Simulation summary

Within HSE06-D3//r2SCAN+rVV10, N2O on a clean germanium (100) surface, p(2×2) reconstruction with asymmetric (buckled) dimers (coverage 0.78 per nm², intact) (remark: the same calculation in r2SCAN+rVV10 missed its lab check; at best metastable, as a reacted form is lower in r2SCAN+rVV10) is found to have an adsorption energy E_ads (negative = exothermic) of -0.29 eV.
Within PBE0-D3(BJ), the gas-phase reaction Zr(SH)4 → Zr(SH)3 + SH (remark: not checked against measurements) is found to have a bond dissociation energy at 298 K (as an enthalpy) of 370.6 kJ mol⁻¹ and an entropy of reaction at 298 K and 1 bar of 165 J/(mol K).
gaseous WO2(NEtMe)2 was studied in PBE0-D3(BJ), where its central-atom-to-ligand W-O distance equals 1.714 angstrom, its central-atom-to-ligand W-N distance equals 1.934 angstrom, its intrinsic atomic orbital partial charge on the central tungsten equals 1.77 e and its central-atom W charge from Bader charge analysis equals 2.78 e.
an isolated neutral Ga–Se atom pair (lowest electronic state found, spin-unrestricted) was studied in scalar-relativistic r2SCAN, where its total spin squared ⟨S²⟩ at an interatomic distance of 2 Å equals 0.76.
the aqueous cleavage of the Si-N bond of Si(OH)3-NHSiH3 (a cluster model of silicon nitride) by F⁻ (no further explicit waters, etchant at 1 mol/L, associative path) was studied in DLPNO-CCSD(T)/CBS//B3LYP-D4 plus ωB97M-V/SMD solvation (remark: this method missed its lab check; with so few waters the separated reactants lie too high, so the etchant seems too reactive; ωB97M-V's Si-N barriers are far below those from measured etch rates), where its maximum Gibbs energy rise from the reactants or any minimum to a later transition state at 25 °C equals 76.0 kJ mol⁻¹ and its per-bond log10 TST rate (rate in s⁻¹) for 1 M etchant at T = 25 °C equals -0.5.
A Cl atom (bonded to Hf, and to Al of the surface; one of 4 alike) of intact adsorbed HfCl4 on bare AlN(10-10) (coverage 1.08 per nm²) was studied in r2SCAN ΔSCF on r2SCAN+rVV10 geometries (remark: not checked against measurements), where its Cl 2p3/2 BE shift (reference: Cl attached to Hf in HfCl4 vapor) equals -1.64 eV, its initial-state Cl 2p3/2 chemical shift referenced to Hf-bonded Cl in the free HfCl4 molecule equals -0.37 eV and its core-hole screening part of the Cl 2p3/2 CLS relative to Cl bonded to Hf in an isolated HfCl4 molecule equals -1.27 eV.
The reaction AlCl3* + TMEDA(g) → AlCl3(TMEDA)* (TMEDA = tetramethylethylenediamine) at a top Al atom (originally bonded to 3 O) on bare (0001) surface of α-Al2O3 (1.37 nm² cell) was studied in ωB97M-V//r2SCAN+rVV10 (remark: not checked against measurements; a state may be metastable), where its energy of reaction for ligand uptake equals 1.24 eV.
Within ωB97M-V//ωB97X-D3(BJ), anion dissociation (CH2SiH3⁻ → SiH3CH⁻ + H, gas phase) (parent molecule: silylmethyl radical) (remark: not checked against measurements) is found to have a dissociation energy at 0 K of 4.27 eV.
Within r2SCAN+rVV10, rutile TiO2 with 1 Sn for Ti in 8 formula units ((110) film at -2% biaxial strain, space group C2/m, the ideal rutile cell's axes a ≤ b) (remark: not checked against measurements) is found to have a lattice constant a of 4.595 angstrom, a lattice constant b of 4.595 angstrom, a length of lattice vector c of 2.923 angstrom, a cell volume per formula unit of 30.84 Å3 and a largest departure of a unit-cell angle from 90° of 1.8 °.
SiBr2N(CH3)2 adsorbed on Si-terminated HfSi(210) (axes b < c < a) was studied in RPBE//rev-vdW-DF2 (remark: the same calculation in rev-vdW-DF2 missed its lab check; a bond is so stretched that an adsorbate may be little more than its pieces; some starts fell apart, so it may be short-lived), where its formation energy, gas references CH4, NH3, SiH4, HBr and H2 equals 0.43 eV.
Within transition-state theory on CCSD(T)//PBE0-D3(BJ), the gas-phase reaction SiMeCl3 + H2O → SiCl3(OH) + CH4 (remark: not checked against measurements; the barrier from the reactants' complex may be much higher) is found to have a log10 of the pseudo-first-order rate coefficient (s⁻¹) at 200 °C under 100 Pa of the co-reactant of -19.4, a log10 of the pseudo-first-order rate coefficient (s⁻¹) at 300 °C under 100 Pa of the co-reactant of -15.6 and a log10 of the pseudo-first-order rate coefficient (s⁻¹) at 400 °C under 100 Pa of the co-reactant of -12.9.
Randomly distributed substitutional Si on Ru sites in Ru [P6_3/mmc] (3.1 per 100 lattice sites) was studied in GGA-PBEsol, where its crystallographic density Dx equals 12.4 g cm⁻³ and its (V − V_perfect)/V_perfect at equal number of lattice sites (uncertainty ≥ 0.5 pp) equals -0.2 %.
Within HSE, substitutional Zn neighboring an O interstitial in Si (charge -1, spin 1/2, about Cs symmetry, nucleus: Si with 4 Si at 2.36 to 2.37 Å, 5.56 Å from the atom with the most spin) (remark: the isotropic part lacks core polarization) is found to have an eigenvalue of A(²⁹Si) closest to zero of -34.8 MHz, an intermediate-magnitude principal value of the ²⁹Si hyperfine tensor of -37.1 MHz and a largest-magnitude principal component of A(²⁹Si) of -53.6 MHz.
Within ωB97M-V//ωB97X-D3(BJ), the gas-phase dissociative ionization e⁻ + InCl2(NHtBu) → InCl(NHtBu) + Cl⁺ + 2 e⁻ (remark: not checked against measurements) is found to have a thermochemical threshold Eth(0 K) of 16.89 eV.
Within HSE06//r2SCAN+rVV10, single-layer MoS2 with 1.4 adsorbed H atoms per nm² (1.40 nm² cell) is found to have an E_vac(modified) − E_vac(unmodified), each relative to the potential deep in the slab of -0.34 eV.
a substitutional fluorine impurity (F_O) in an amorphous oxide of In and Zn in the atomic ratio 1:2 (at an O site originally bonded to Zn at 2.02 Å, Zn at 2.04 Å, In at 2.09 Å, In at 2.16 Å) was studied in HSE (remark: a learned potential made the glass; not checked against measurements; one site in one model), where its reaction energy for filling the oxygen vacancy with ½F2 (charge state 0 → +1, Fermi level at the CBM, negative if favorable) equals -4.59 eV and its reaction energy for filling the oxygen vacancy with ½F2 (charge state +2 → +1, Fermi level at the CBM, negative if favorable) equals -4.06 eV.